DFT results

In4AgBa (space group #63)
functional: r²SCAN+rVV10
calculated density: 7.30 g cm⁻³
energy above the convex hull of competing phases: 54 meV atom⁻¹
atomization energy per atom: 3.03 eV atom⁻¹
Fermi-level density of states: 0.31 per eV per atom

CrAgF4 (space group #14)
functional: r²SCAN
calculated density: 5.09 g cm⁻³
energy above the convex hull of competing phases: 13 meV atom⁻¹
atomization energy per atom: 4.11 eV atom⁻¹

θ-TaN (space group P-6m2)
functional: r²SCAN
calculated density: 15.01 g cm⁻³
energy above the convex hull of competing phases: 20 meV atom⁻¹
expt.: TaN (hexagonal, P-62m): density = 14.36 g/cm³ (theoretical density)

Li2Pd3B (space group P4332)
functional: r²SCAN
calculated density: 7.35 g cm⁻³
energy above the convex hull of competing phases: -62 meV atom⁻¹
atomization energy per atom: 4.05 eV atom⁻¹
Fermi-level density of states: 0.35 per eV per atom

VMgO3 (space group #63)
functional: r²SCAN
calculated density: 2.95 g cm⁻³
energy above the convex hull of competing phases: -1 meV atom⁻¹
atomization energy per atom: 5.80 eV atom⁻¹

TiLu2O5 (space group #40)
functional: r²SCAN
calculated density: 7.13 g cm⁻³
energy above the convex hull of competing phases: 63 meV atom⁻¹
atomization energy per atom: 7.08 eV atom⁻¹

ZrSi2-type LuGe2
functional: PBEsol
calculated density: 9.21 g cm⁻³
energy above the convex hull of competing phases: -14 meV atom⁻¹
Fermi-level density of states: 0.36 per eV per atom

Bi2Sc3Se (space group #70)
functional: r²SCAN
calculated density: 7.05 g cm⁻³
energy above the convex hull of competing phases: 47 meV atom⁻¹
atomization energy per atom: 4.33 eV atom⁻¹
Fermi-level density of states: 0.44 per eV per atom

NaSi2N3 (space group #36)
functional: r²SCAN
calculated density: 3.18 g cm⁻³
energy above the convex hull of competing phases: -132 meV atom⁻¹
atomization energy per atom: 5.35 eV atom⁻¹

Ni8Ge2B3 (space group Pmmn)
functional: r²SCAN
calculated density: 8.40 g cm⁻³
energy above the convex hull of competing phases: -22 meV atom⁻¹
atomization energy per atom: 5.19 eV atom⁻¹
Fermi-level density of states: 0.24 per eV per atom

beta-BeO
functional: r²SCAN
calculated density: 2.92 g cm⁻³
energy above the convex hull of competing phases: 15 meV atom⁻¹
atomization energy per atom: 6.28 eV atom⁻¹
expt.: density = 2.69 g/cm³ (β, tetragonal, theoretical density, high-temperature phase); BeO (P63mc): cohesive energy = 6.09 eV per atom

chalcopyrite SnBeAs2 (space group #122)
functional: r²SCAN
calculated density: 5.18 g cm⁻³
energy above the convex hull of competing phases: -73 meV atom⁻¹
atomization energy per atom: 3.45 eV atom⁻¹